Computed values

At the HSE06 level, the gallium–vacancy pair (VSi–GaSi) in elemental silicon (ground-state configuration in each charge state) (remark: it may have changed its form; a charge isn't stable at this strain) shows a change in defect formation energy at -2% biaxial strain in the (001) plane, most favorable orientation, charge state +1, Fermi level at the VBM of -114 meV.